Within CAM-B3LYP, Cs2Hg3S4 (space group Ibam) (based on the r²SCAN-rVV10 crystal structure) is found to have a calculated direct gap E_g^dir of 5.64 eV. In the lab, Cs2Hg3S4 (Ibam) shows a band gap of 2.81 eV (direct).